DFT results

Er2CdS4 (Fd-3m) by r²SCAN => cadmium electric field gradient (V<sub>zz</sub>) 0.00 ×10²¹ V/m², sulfur electric field gradient (V<sub>zz</sub>) 5.67 ×10²¹ V/m², asymmetry parameter of the electric field gradient at S 0.00, absolute value of the nuclear quadrupole coupling constant of sulfur 9.52 MHz, maximum sulfur nuclear quadrupole resonance (NQR) frequency 4.76 MHz
CrSiPO (P4/nmm, no. 129) by r²SCAN => chromium electric field gradient (V<sub>zz</sub>) 0.92 ×10²¹ V/m², asymmetry parameter of the electric field gradient at Cr 0.28, absolute value of the nuclear quadrupole coupling constant of chromium 3.32 MHz, maximum chromium nuclear quadrupole resonance (NQR) frequency 1.68 MHz, silicon electric field gradient (V<sub>zz</sub>) -1.53 ×10²¹ V/m², asymmetry parameter of the electric field gradient at Si 0.15
CsNa<sub>2</sub>SbO<sub>4</sub> (I-42m, no. 121) by r²SCAN => oxygen electric field gradient (V<sub>zz</sub>) 11.2 ×10²¹ V/m², asymmetry parameter of the electric field gradient at O 0.19, absolute value of the nuclear quadrupole coupling constant of oxygen 6.92 MHz, maximum oxygen nuclear quadrupole resonance (NQR) frequency 2.06 MHz
K<sub>2</sub>LiZnF<sub>6</sub> (Fm-3m, no. 225) by r²SCAN => potassium electric field gradient (V<sub>zz</sub>) 0.00 ×10²¹ V/m², lithium electric field gradient (V<sub>zz</sub>) 0.00 ×10²¹ V/m², zinc electric field gradient (V<sub>zz</sub>) 0.00 ×10²¹ V/m², fluorine electric field gradient (V<sub>zz</sub>) 13.1 ×10²¹ V/m², asymmetry parameter of the electric field gradient at F 0.00
Na<sub>2</sub>CaCuBr<sub>5</sub> (Cmc2<sub>1</sub>, no. 36) by r²SCAN+rVV10 => calcium electric field gradient (V<sub>zz</sub>) 0.161 ×10²¹ V/m², asymmetry parameter of the electric field gradient at Ca 0.30, absolute value of the nuclear quadrupole coupling constant of calcium 0.159 MHz, maximum calcium nuclear quadrupole resonance (NQR) frequency 0.034 MHz, copper electric field gradient (V<sub>zz</sub>) 1.96 ×10²¹ V/m², asymmetry parameter of the electric field gradient at Cu 0.57
ZnSn<sub>2</sub>Se<sub>4</sub> (C2, no. 5) by r²SCAN+rVV10 => zinc electric field gradient (V<sub>zz</sub>) -2.83 ×10²¹ V/m², asymmetry parameter of the electric field gradient at Zn 0.68, absolute value of the nuclear quadrupole coupling constant of zinc 8.34 MHz, maximum zinc nuclear quadrupole resonance (NQR) frequency 2.33 MHz
K<sub>2</sub>TeBr<sub>2</sub>Cl<sub>4</sub> (I4/m, no. 87) by r²SCAN+rVV10 => potassium electric field gradient (V<sub>zz</sub>) -0.85 ×10²¹ V/m², asymmetry parameter of the electric field gradient at K 0.00, absolute value of the nuclear quadrupole coupling constant of potassium 1.23 MHz, maximum potassium nuclear quadrupole resonance (NQR) frequency 0.616 MHz, tellurium electric field gradient (V<sub>zz</sub>) -7.47 ×10²¹ V/m², asymmetry parameter of the electric field gradient at Te 0.00
MnH2Cl6 (C2/c) by r²SCAN+U+rVV10 => manganese electric field gradient (V<sub>zz</sub>) 1.89 ×10²¹ V/m², asymmetry parameter of the electric field gradient at Mn 0.32, absolute value of the nuclear quadrupole coupling constant of manganese 15.1 MHz, maximum manganese nuclear quadrupole resonance (NQR) frequency 4.43 MHz, hydrogen electric field gradient (V<sub>zz</sub>) 2.20 ×10²¹ V/m², asymmetry parameter of the electric field gradient at H 0.02
BaIrZn<sub>3</sub> (Pm-3m, no. 221) by r²SCAN => barium electric field gradient (V<sub>zz</sub>) 0.00 ×10²¹ V/m², iridium electric field gradient (V<sub>zz</sub>) 0.00 ×10²¹ V/m², zinc electric field gradient (V<sub>zz</sub>) -13.9 ×10²¹ V/m², asymmetry parameter of the electric field gradient at Zn 0.00, absolute value of the nuclear quadrupole coupling constant of zinc 41.1 MHz, maximum zinc nuclear quadrupole resonance (NQR) frequency 12.3 MHz
AgNO<sub>2</sub> (silver(I) nitrite) (C2, no. 5) by r²SCAN+rVV10 => silver electric field gradient (V<sub>zz</sub>) 13.4 ×10²¹ V/m², asymmetry parameter of the electric field gradient at Ag 0.88, nitrogen electric field gradient (V<sub>zz</sub>) -9.39 ×10²¹ V/m², asymmetry parameter of the electric field gradient at N 0.19, absolute value of the nuclear quadrupole coupling constant of nitrogen 4.64 MHz, maximum nitrogen nuclear quadrupole resonance (NQR) frequency 3.70 MHz
Li<sub>6</sub>CrO<sub>5</sub>Br (I-4m2, no. 119) by r²SCAN+U => chromium electric field gradient (V<sub>zz</sub>) 10.0 ×10²¹ V/m², asymmetry parameter of the electric field gradient at Cr 0.00, absolute value of the nuclear quadrupole coupling constant of chromium 36.3 MHz, maximum chromium nuclear quadrupole resonance (NQR) frequency 18.2 MHz, bromine electric field gradient (V<sub>zz</sub>) 0.40 ×10²¹ V/m², asymmetry parameter of the electric field gradient at Br 0.00
KMo<sub>2</sub>O<sub>2</sub>Cl<sub>7</sub> (C2/c, no. 15) by r²SCAN+U+rVV10 => potassium electric field gradient (V<sub>zz</sub>) -0.87 ×10²¹ V/m², asymmetry parameter of the electric field gradient at K 0.58, absolute value of the nuclear quadrupole coupling constant of potassium 1.27 MHz, maximum potassium nuclear quadrupole resonance (NQR) frequency 0.670 MHz, molybdenum electric field gradient (V<sub>zz</sub>) 11.7 ×10²¹ V/m², asymmetry parameter of the electric field gradient at Mo 0.51
BaSrNb<sub>2</sub>O<sub>6</sub> (P4/mmm, no. 123) by r²SCAN => barium electric field gradient (V<sub>zz</sub>) 0.61 ×10²¹ V/m², asymmetry parameter of the electric field gradient at Ba 0.00, absolute value of the nuclear quadrupole coupling constant of barium 3.50 MHz, maximum barium nuclear quadrupole resonance (NQR) frequency 1.75 MHz, strontium electric field gradient (V<sub>zz</sub>) -0.30 ×10²¹ V/m², asymmetry parameter of the electric field gradient at Sr 0.00
FrAu<sub>2</sub>As (Cmcm, no. 63) by r²SCAN+rVV10 => francium electric field gradient (V<sub>zz</sub>) 11.2 ×10²¹ V/m², asymmetry parameter of the electric field gradient at Fr 0.80, arsenic electric field gradient (V<sub>zz</sub>) 3.80 ×10²¹ V/m², asymmetry parameter of the electric field gradient at As 0.04, absolute value of the nuclear quadrupole coupling constant of arsenic 28.6 MHz, maximum arsenic nuclear quadrupole resonance (NQR) frequency 14.3 MHz
Rb<sub>3</sub>Pb<sub>2</sub>NpTe<sub>6</sub> (C2/m, no. 12) by r²SCAN+rVV10 => lead electric field gradient (V<sub>zz</sub>) -2.35 ×10²¹ V/m², asymmetry parameter of the electric field gradient at Pb 0.32
Sr<sub>2</sub>VMoO<sub>6</sub> (Cmme, no. 67) by r²SCAN+U => strontium electric field gradient (V<sub>zz</sub>) -2.20 ×10²¹ V/m², asymmetry parameter of the electric field gradient at Sr 0.24, absolute value of the nuclear quadrupole coupling constant of strontium 16.2 MHz, maximum strontium nuclear quadrupole resonance (NQR) frequency 2.69 MHz, vanadium electric field gradient (V<sub>zz</sub>) 5.81 ×10²¹ V/m², asymmetry parameter of the electric field gradient at V 0.05